Simulation summary

crystal  case  method  remark  result
fluorinated (-111) facet of m-HfO2 (θ_F = 18.3 nm⁻²)  surface Hf atom (bonded to 5 F and 2 O, and to N of the adsorbate; 1.0 Å below the adsorbate-free surface's top heavy atom) beside intact adsorbed Hf(NMe2)4, coverage 0.76 per nm²  HSE06 ΔSCF on r2SCAN+rVV10 geometries  its lab check passed, but had no case like this; the surface is metastable, as it has a lower form; its calibration, in a metal, may not carry over; a bond of the surface opens; less sure, as electrons probably drifted into a level that the hole pulls down; less sure for a transition metal in a compound  binding energy E_b of the hafnium 4f7/2 level with respect to the vacuum level of the surface without adsorbates (calibrated to one measured line) 25.39 eV
SiO2(101) (α-cristobalite, single SiOH: 4.9 nm⁻²)  Hf atom (in Br2H2HfN; bonded to N and 2 Br, and to 2 O of the surface) of the adsorbed product of the step O-HfBr3* + NH3 → O-HfBr2(NH2)* + HBr (earlier: HfBr4 binds at O-H and loses Br as HBr), coverage 0.61 per nm²  r2SCAN ΔSCF on r2SCAN+rVV10 geometries  its lab check passed, but had no case like this; its calibration, in a metal, may not carry over; the product may have lower forms; less sure for a transition metal in a compound  binding energy E_b of the hafnium 4f7/2 level with respect to the vacuum level of the surface without adsorbates (calibrated to one measured line) 22.89 eV
bare (110) face of RuAl  Hf atom (in Cl3Hf; bonded to 3 Cl, and to 2 Ru and Al of the surface) of reacted HfCl4 (split into Cl3Hf (on Al and Ru) and Cl (on Al and Ru)), coverage 1.00 per nm²  r2SCAN ΔSCF on r2SCAN+rVV10 geometries  its lab check passed, but had no case like this; its calibration, in a metal, may not carry over; other products may be lower; less sure for a transition metal in a compound  E_B(Hf 4f7/2) (E_F = 0, calibrated to one experimental line) 15.55 eV
(0001) surface of β-Si3N4 with NH2 and NH coverages of 6.0 and 6.0 nm⁻²  Hf atom (in C12H30HfN3; bonded to 3 N, and to 2 N of the surface) of the adsorbed product of the step N-H* + Hf(NEt2)4 → N-Hf(NEt2)3* + HNEt2, coverage 0.67 per nm²  HSE06 ΔSCF on r2SCAN+rVV10 geometries  its lab check passed, but had no case like this; its calibration, in a metal, may not carry over; the product may have lower forms; less sure for a transition metal in a compound  binding energy E_b of the hafnium 4f7/2 level with respect to the vacuum level of the surface without adsorbates (calibrated to one measured line) 19.32 eV
Mo(110) (clean surface)  Hf atom (bonded to 4 O, and to Mo of the surface) of intact adsorbed Hf(OMe)4, coverage 0.89 per nm²  RPBE ΔSCF on r2SCAN+rVV10 geometries  its lab check passed, but had no case like this; its calibration, in a metal, may not carry over; less sure for a transition metal in a compound  E_B(Hf 4f7/2) (E_F = 0, calibrated to one experimental line) 15.07 eV
θ-TaN(0001), with a full layer of NH in the places of the next N  Hf atom (in Cl3Hf; bonded to 3 Cl, and to 3 N of the surface) of the adsorbed product of the step N-H* + HfCl4 → N-HfCl3* + HCl, coverage 1.12 per nm²  r2SCAN ΔSCF on r2SCAN+rVV10 geometries  its lab check passed, but had no case like this; an idealized termination; the slab is probably too thin, so it may be 0.4 eV off; its calibration, in a metal, may not carry over; the product may have lower forms; less sure for a transition metal in a compound  E_B(Hf 4f7/2) (E_F = 0, calibrated to one experimental line) 15.63 eV
4H-SiC(0001), with one OH on each top Si atom  Hf atom (bonded to 4 Br, and to 3 O of the surface) of intact adsorbed HfBr4, coverage 1.02 per nm²  HSE06 ΔSCF on r2SCAN+rVV10 geometries  its lab check passed, but had no case like this; an idealized termination; its calibration, in a metal, may not carry over; less sure for a transition metal in a compound  binding energy E_b of the hafnium 4f7/2 level with respect to the vacuum level of the surface without adsorbates (calibrated to one measured line) 21.81 eV
ZrO2(-111) (monoclinic, clean surface)  Hf atom (in C9H24HfN3; bonded to 3 N, and to 3 O of the surface) of the adsorbed product of the step Hf(NEtMe)4 → Hf(NEtMe)3* + NEtMe*, coverage 0.75 per nm²  HSE06 ΔSCF on r2SCAN+rVV10 geometries  its lab check passed, but had no case like this; its calibration, in a metal, may not carry over; the product may have lower forms; less sure for a transition metal in a compound  binding energy E_b of the hafnium 4f7/2 level with respect to the vacuum level of the surface without adsorbates (calibrated to one measured line) 21.17 eV
(0001)-oriented wurtzite-phase ZnO, surface-hydroxylated to 5.6 bridging OH groups/nm²  Hf atom (in C6H18HfN3; bonded to 3 N, and to 2 O of the surface) of the adsorbed product of the step O-H* + Hf(NMe2)4 → O-Hf(NMe2)3* + HNMe2, coverage 0.92 per nm²  HSE06 ΔSCF on r2SCAN+rVV10 geometries  its lab check passed, but had no case like this; the slab has an unscreened polarization field; the slab's own field lowers the top's lines by roughly 0.2 eV against the substrate's; its calibration, in a metal, may not carry over; the product may have lower forms; less sure for a transition metal in a compound  binding energy E_b of the hafnium 4f7/2 level with respect to the vacuum level of the surface without adsorbates (calibrated to one measured line) 18.47 eV
Al(111) (clean surface)  Hf atom (in C6H18HfN3; bonded to 3 N, and to 3 Al of the surface) of the adsorbed product of the step Hf(NMe2)4 → Hf(NMe2)3* + NMe2*, coverage 0.91 per nm²  RPBE ΔSCF on r2SCAN+rVV10 geometries  its lab check passed, but had no case like this; its calibration, in a metal, may not carry over; the product may have lower forms; less sure for a transition metal in a compound  E_B(Hf 4f7/2) (E_F = 0, calibrated to one experimental line) 15.25 eV